Simulation summary

Q: What does HSE06 give for monoclinic Mn2Fe2PtNi3 (space group C2/m) (remark: doubtful: it includes the strain energy of another functional's geometry)?
A: The energy of formation is -0.13 eV per atom.

Q: What does PBEsol give for tetragonal La2PdCu (space group P4/mmm)?
A: The bulk modulus is 66 GPa.

Task: estimate the r2SCAN result for tetragonal VCo2Pt (space group P4/mmm) (remark: doubtful).
Answer: longitudinal speed of sound in a polycrystal 5.522 km/s, transverse speed of sound in a polycrystal 3.284 km/s and elastic Debye temperature 467.4 K

Q: What does PBEsol give for Ta2Mo5 (space group I4/mmm)?
A: The volume is 15.9 Å³ per atom.

Q: What does RPA@r²SCAN give for CdSnGePAs (space group P1)?
A: The energy of formation is -0.03 eV per atom.

Q: What does PET-OMAD-S (machine-learned potential) give for trigonal NaLiV2S4 (space group P-3m1)?
A: The bulk modulus is 83 GPa.

Q: What does MVS give for NbAl3 (space group Pm-3m)?
A: The reflectance at 589 nm is 60.11 %, the refractive index at 589 nm is 1.330, the extinction coefficient at 589 nm is 2.812, the refractive index at 193 nm is 2.429 and the extinction coefficient at 193 nm is 2.748.

Task: estimate the LDA (VWN) result for tetragonal TiPtGe (space group P4/nmm) ((001) biaxial strain, ε = +0.75%).
Answer: density of states within about 0.2 eV of the Fermi level 0.335 states/eV per atom

Q: What does r2SCAN give for orthorhombic magnesium metagermanate (MgGeO3) (space group Pnma) (same cell size and shape as MgSiO3)?
A: The elastic Debye temperature is 888.8 K.

Task: estimate the rVV10 result for monoclinic C16H12Te2 (space group P21/c) (remark: doubtful: the cell isn't fully relaxed).
Answer: hole mass (harmonic mean over directions) 2.463 m_e

Q: What does DSH give for cubic BeHg3S4 (space group P-43m) (external pressure of 0.5 GPa)?
A: The theoretical smallest direct gap is 1.595 eV and the median energy of the optical transitions is 5.667 eV.

Q: What does r²SCAN+rVV10 give for monoclinic Mo5Ni2 (space group C2/m) (external pressure of 9 GPa)?
A: The theoretical band gap is 0.00 eV.

Task: estimate the r²SCAN+rVV10 result for rhombohedral Sn2SBr2 (space group R-3m).
Answer: volume 29.7 Å³ per atom

Task: estimate the r2SCAN result for GeSi5C5Sn (space group Pmm2).
Answer: volume 12.6 Å³ per atom

Task: estimate the r2SCAN result for cubic elemental ruthenium (Ru) (space group Pm-3n).
Answer: density of states within about 0.2 eV of the Fermi level 1.285 states/eV per atom

In the lab, ZnS (zincblende, F-43m) shows a band gap of 3.68 eV (300 K).
Q: What does PBEsol give for 15R-zinc(II) sulfide (space group R3m)?
A: The theoretical smallest direct gap is 2.113 eV.